Computed values

harmonic transition-state theory on optB88-vdW//rev-vdW-DF2 gives SiH3Cl* → SiH2Cl* + H* on Mo3Si(110), Si-terminated, 3.7 N(CH3)2 nm⁻² precoverage (1.35 nm² cell) (remark: the same calculation in rev-vdW-DF2 missed its lab check on clean surfaces' barriers; the layer rearranges into a higher form than its reference, and a lower one may exist; the search may have missed a lower arrangement of the layer) a log10 of the reverse reaction rate per site in s⁻¹ at unit coverages and 300 °C of 12.1 and a log10 of the reactive sticking coefficient at 300 °C, neglecting site blocking by the layer of 0.0.
harmonic transition-state theory on rev-vdW-DF2 gives the dissociation of adsorbed SiH2I2 into adsorbed SiHI2 and adsorbed H on the Si-terminated (011) surface of PtSi (b < a < c setting) precovered with 15.8 Si per nm² (1.58 nm² cell) (remark: this method missed its lab check on clean surfaces' barriers; the surface itself rearranges; the layer rearranges into a lower form than its reference; an adsorbed state may be short-lived; the search may have missed a lower arrangement of the layer) a log10 of the reverse reaction rate per site in s⁻¹ at unit coverages and 300 °C of -1.6.
harmonic transition-state theory on RPBE//rev-vdW-DF2 predicts that the elementary step *SiH2F → *SiH2 + *F on the Ni/Si-terminated (010) facet of NiSi in the cell setting with b < a < c has a log10 of the reverse reaction rate per site in s⁻¹ at unit coverages and 300 °C of 4.7.
harmonic transition-state theory on RPBE//rev-vdW-DF2 predicts that Rh(100): BHOC(CH3)(CHC(CH3)(O))* -> BOC(CH3)(CHC(CH3)(O))* + H* has a log10 of the reverse reaction rate per site in s⁻¹ at unit coverages and 300 °C of 4.6.
harmonic transition-state theory on r2SCAN+rVV10//rev-vdW-DF2 predicts that the reaction CO2* → CO* + O* on Ir(211) precovered with 7.3 CO per nm² (1.09 nm² cell) (remark: the same calculation in rev-vdW-DF2 missed its lab check on clean surfaces' barriers; the layer rearranges into a higher form than its reference, and a lower one may exist; the layer has a lower arrangement that the search missed; the barrier may be too high, as the path starts above the reactants' lowest state; counts from the reactant's rearranged layer) has a log10 of the reverse reaction rate per site in s⁻¹ at unit coverages and 300 °C of -1.1.
harmonic transition-state theory on rev-vdW-DF2 predicts that the reaction SiH2Cl2* → SiH2Cl* + Cl* on Co/Si-terminated CoSi(100) precovered with 3.2 Me-amd per nm² (1.56 nm² cell, Me-amd: N,N'-dimethylacetamidinate) (remark: this method missed its lab check on clean surfaces' barriers; the layer rearranges into a lower form than its reference; the layer has a lower arrangement that the search missed) has a log10 of the reverse reaction rate per site in s⁻¹ at unit coverages and 300 °C of 1.4.
harmonic transition-state theory on optB88-vdW//rev-vdW-DF2 predicts that the reaction Mo(PhEt)2* → Mo(PhEt)* + PhEt* on Mo(111) (PhEt: ethylbenzene) (remark: the same calculation in rev-vdW-DF2 missed its lab check on barriers) has a log10 of the reverse reaction rate per site in s⁻¹ at unit coverages and 300 °C of -14.2 and a log10 of the probability of reaction per surface impingement from the gas at 300 °C of 0.0.
harmonic transition-state theory on RPBE//rev-vdW-DF2 gives SiH3Cl* → SiH2Cl* + H* on TaSi2(10-12), Si-terminated, 7.9 CH3 nm⁻² precoverage (1.53 nm² cell) (remark: the surface itself rearranges; the layer has a lower arrangement that the search missed) a log10 of the reverse reaction rate per site in s⁻¹ at unit coverages and 300 °C of 3.8.
harmonic transition-state theory on r2SCAN+rVV10//rev-vdW-DF2 gives the reaction Co(acac)2* → Co(CH3C(O)CHC(CH2)O)(acac)* + H* on Al/Co-terminated CoAl(110) (acac: acetylacetonate) (remark: the same calculation in rev-vdW-DF2 missed its lab check on barriers; the program warned about an electronic state; the energy of spin polarization is rev-vdW-DF2's; may be bound too weakly, as this method favours another spin; the slab's lower magnetic state isn't used) a log10 of the reverse reaction rate per site in s⁻¹ at unit coverages and 300 °C of 5.1.
harmonic transition-state theory on RPBE//rev-vdW-DF2 predicts that the reaction Si3H8* → SiH3SiHSiH3* + H* on Si-terminated MnP-type RhSi(011) (axes b < a < c) precovered with 4.4 PF3 per nm² (1.58 nm² cell) (remark: an adsorbed state may be short-lived) has a log10 of the reverse reaction rate per site in s⁻¹ at unit coverages and 300 °C of 10.9.
harmonic transition-state theory on optB88-vdW//rev-vdW-DF2 gives O3* → O2* + O* on Ru(10-15) with 2.4 nm⁻² of preadsorbed N,N'-dimethylacetamidinate (1.69 nm² cell, Me-amd: N,N'-dimethylacetamidinate) (remark: the same calculation in rev-vdW-DF2 missed its lab check on clean surfaces' barriers; an adsorbed state may be short-lived; it may split as it lands; no saddle, as the path falls straight to the products; may be too fast, as any rise to the separated fragments isn't counted; a reactant or product has no intact minimum) a log10 of the reverse reaction rate per site in s⁻¹ at unit coverages and 300 °C of -12.3.
harmonic transition-state theory on optB88-vdW//rev-vdW-DF2 gives Si3H8* → SiH3SiHSiH3* + H* on CoSi2(111), Si-terminated, 1.3 iPr-amd nm⁻² precoverage (1.49 nm² cell, iPr-amd: N,N'-diisopropylacetamidinate) (remark: the same calculation in rev-vdW-DF2 missed its lab check on clean surfaces' barriers; an adsorbed state may be short-lived) a log10 of the reverse reaction rate per site in s⁻¹ at unit coverages and 300 °C of 0.6.
harmonic transition-state theory on r2SCAN+rVV10//rev-vdW-DF2 gives the surface reaction SiH2Cl2* → SiHCl2* + H* on the (110) face of CsCl-type RuSi with mixed Ru–Si termination and 16.5 preadsorbed Ru per nm² (0.97 nm² cell) (remark: the same calculation in rev-vdW-DF2 missed its lab check on clean surfaces' barriers; the surface itself rearranges; the program warned about an electronic state; an adsorbed state may be short-lived; no saddle was found on the path; further bonds break past the saddle) a log10 of the reverse reaction rate per site in s⁻¹ at unit coverages and 300 °C of -9.9.
harmonic transition-state theory on rev-vdW-DF2 predicts that the reaction SiCl2F* → SiCl2* + F* on Mo/Si-terminated tetragonal MoSi2(110) (remark: this method missed its lab check on barriers; no saddle was found on the path) has a log10 of the reverse reaction rate per site in s⁻¹ at unit coverages and 300 °C of 11.6.
harmonic transition-state theory on rev-vdW-DF2 gives the reaction Ti(NH2)CpCl3* → TiCpCl3* + NH2* on N/Ti-terminated TiN(100) (remark: this method missed its lab check on barriers; an adsorbed state has a lower form, perhaps behind a barrier) a log10 of the reverse reaction rate per site in s⁻¹ at unit coverages and 300 °C of 9.6.
harmonic transition-state theory on r2SCAN+rVV10//rev-vdW-DF2 predicts that the reaction Ti(CH3)2Cp2* + H* → Ti(CH3)Cp2* + CH4* on Si/Ti-terminated Ti5Si3(0001) (remark: the same calculation in rev-vdW-DF2 missed its lab check on barriers; run without spin, with rev-vdW-DF2's change with spin added; the program warned about an electronic state; an adsorbate's ring lies on the surface, and has nearly left its metal) has a log10 of the reverse reaction rate per site in s⁻¹ at unit coverages and 300 °C of -20.0.
harmonic transition-state theory on rev-vdW-DF2 gives the reaction SiH4* + Cl* → SiH3* + HCl* on Ni-terminated δ-Ni2Si(100) (axes b < a < c) precovered with 5.7 Cl per nm² (1.05 nm² cell) (remark: this method missed its lab check on clean surfaces' barriers; an adsorbed state may be short-lived; the barrier may be too high, as the path starts above the reactants' lowest state) a log10 of the reverse reaction rate per site in s⁻¹ at unit coverages and 300 °C of 2.9.
harmonic transition-state theory on rev-vdW-DF2 predicts that the formation of W* and Cl* from WCl* on Si-terminated tetragonal WSi2(112) precovered with 4.8 × 10¹⁴ I atoms/cm² (1.24 nm² cell) (remark: this method missed its lab check on clean surfaces' barriers; the surface itself rearranges; the layer rearranges into a higher form than its reference, and a lower one may exist; the saddle has no imaginary mode on a rigid slab) has a log10 of the reverse reaction rate per site in s⁻¹ at unit coverages and 300 °C of 9.6.
harmonic transition-state theory on optB88-vdW//rev-vdW-DF2 predicts that the reaction SiH3Cl* → SiH3* + Cl* on Si-terminated IrSi(011) (axes b < a < c) precovered with 4.4 PF3 per nm² (1.57 nm² cell) (remark: the same calculation in rev-vdW-DF2 missed its lab check on clean surfaces' barriers; an adsorbed state may be short-lived; only an estimate, as no saddle converged) has a log10 of the reverse reaction rate per site in s⁻¹ at unit coverages and 300 °C of 2.2.
harmonic transition-state theory on optB88-vdW//rev-vdW-DF2 gives the reaction Al(CH3CH(CH2)CH3)2(EtCp)* → Al(CH3CH(CH2)CH3)2* + (EtCp)* on Al/Ru-terminated RuAl(110) (remark: the same calculation in rev-vdW-DF2 missed its lab check on barriers) a log10 of the reverse reaction rate per site in s⁻¹ at unit coverages and 300 °C of 8.2 and a log10 of the probability of reaction per surface impingement from the gas at 300 °C of 0.0.
harmonic transition-state theory on optB88-vdW//rev-vdW-DF2 gives Al(CH3)2* dissociation into Al(CH3)* and CH3* on Pt(111) (remark: the same calculation in rev-vdW-DF2 missed its lab check on barriers; no saddle, as the path falls straight to the products; a reactant or product has no intact minimum) a log10 of the reverse reaction rate per site in s⁻¹ at unit coverages and 300 °C of 8.1.
harmonic transition-state theory on optB88-vdW//rev-vdW-DF2 gives the reaction Ni(tmeda)Cl* + Al(CH3)3Cl* → Ni(tmeda)(CH3)Cl* + Al(CH3)2Cl* on Al-terminated Ni2Al3(10-11) (tmeda: tetramethylethylenediamine) (remark: the same calculation in rev-vdW-DF2 missed its lab check on barriers; a bond is so stretched that an adsorbate may be little more than its pieces) a log10 of the reverse reaction rate per site in s⁻¹ at unit coverages and 300 °C of 4.0.
harmonic transition-state theory on rev-vdW-DF2 gives the reaction Sc(cyclo[C(CH2)CHCHCHCH])(MeCp)2* → Sc(MeCp)2* + cyclo[C(CH2)CHCHCHCH]* on Sc/Si-terminated ScSi(010) (axes c < a < b) (remark: this method missed its lab check on barriers) a log10 of the reverse reaction rate per site in s⁻¹ at unit coverages and 300 °C of 5.6.
harmonic transition-state theory on r2SCAN+rVV10//rev-vdW-DF2 gives dissociation of adsorbed OH into H and O on the mixed Al/Rh-terminated (110) surface of RhAl at a precoverage of 8.9 O per nm² (1.01 nm² cell) (remark: the same calculation in rev-vdW-DF2 missed its lab check on clean surfaces' barriers; the surface itself rearranges; the layer rearranges into a higher form than its reference, and a lower one may exist; the barrier may be too high, as the path starts above the reactants' lowest state; may include a further rebuilding of the surface) a log10 of the reverse reaction rate per site in s⁻¹ at unit coverages and 300 °C of 2.6.
harmonic transition-state theory on r2SCAN+rVV10//rev-vdW-DF2 predicts that the reaction Co(tmeda)(C2H5)Cl* → Co(tmeda)(C2H4)Cl* + H* on Co(0001) (tmeda: tetramethylethylenediamine) (remark: the same calculation in rev-vdW-DF2 missed its lab check on barriers; a bond is so stretched that an adsorbate may be little more than its pieces; its magnetic state may differ from rev-vdW-DF2's; the barrier may be far too high, as the path may not begin at the reactant's lowest pose; further bonds break past the saddle) has a log10 of the reverse reaction rate per site in s⁻¹ at unit coverages and 300 °C of -9.5.
harmonic transition-state theory on rev-vdW-DF2 gives the reaction AlH(CH3)2* → Al(CH3)2* + H* on Al/Ni-terminated NiAl(110) precovered with 3.7 (Cp) per nm² (1.64 nm² cell) (remark: this method missed its lab check on clean surfaces' barriers; an adsorbed state may be short-lived; the layer rearranges into a higher form than its reference, and a lower one may exist) a log10 of the reverse reaction rate per site in s⁻¹ at unit coverages and 300 °C of 11.0.
harmonic transition-state theory on optB88-vdW//rev-vdW-DF2 gives the elementary step CH3C(CH2)CH2* → CH3C(CH)CH2* + H* on the Al/Cu-terminated θ-CuAl2(101) surface (remark: the same calculation in rev-vdW-DF2 missed its lab check on barriers) a log10 of the reverse reaction rate per site in s⁻¹ at unit coverages and 300 °C of 4.0.
harmonic transition-state theory on rev-vdW-DF2 gives the reaction Al(CH3CH(CH2)CH3)2(Me-amd)* → Al(CH3CH(CH2)CH3)2* + Me-amd* on Al/Cu-terminated η2-CuAl(001) (axes b < c < a) (Me-amd: N,N'-dimethylacetamidinate) (remark: this method missed its lab check on barriers; no saddle, as the path falls straight to the products) a log10 of the reverse reaction rate per site in s⁻¹ at unit coverages and 300 °C of 8.5 and a log10 of the probability of reaction per surface impingement from the gas at 300 °C of 0.0.
harmonic transition-state theory on optB88-vdW//rev-vdW-DF2 predicts that the reaction Ta(cyclo[CCHCHCHCH])(Cp)* → Ta(Cp)* + cyclo[CCHCHCHCH]* on N-terminated ε-TaN(10-11) (remark: the same calculation in rev-vdW-DF2 missed its lab check on barriers; a much lower path may exist) has a log10 of the reverse reaction rate per site in s⁻¹ at unit coverages and 300 °C of 1.9.
harmonic transition-state theory on RPBE//rev-vdW-DF2 predicts that the elementary step CH3F* → CH3* + F* on the Si-terminated ZrSi2(021) surface, axes c < a < b (remark: a structure isn't fully relaxed) has a log10 of the reverse reaction rate per site in s⁻¹ at unit coverages and 300 °C of -13.6 and a log10 of the probability of reaction per surface impingement from the gas at 300 °C of -9.4.
harmonic transition-state theory on RPBE//rev-vdW-DF2 predicts that the reaction ZrHCpCl2* + H* → ZrCpCl2* + H2* on Al-terminated D023-ZrAl3(110) has a log10 of the reverse reaction rate per site in s⁻¹ at unit coverages and 300 °C of 2.1.
harmonic transition-state theory on RPBE//rev-vdW-DF2 predicts that the reaction SiH4* → SiH3* + H* on Si-terminated NbSi2(10-12) precovered with 6.5 Br per nm² (1.53 nm² cell) (remark: the surface itself rearranges) has a log10 of the reverse reaction rate per site in s⁻¹ at unit coverages and 300 °C of 6.7 and a log10 of the reactive sticking coefficient at 300 °C, neglecting site blocking by the layer of -13.9.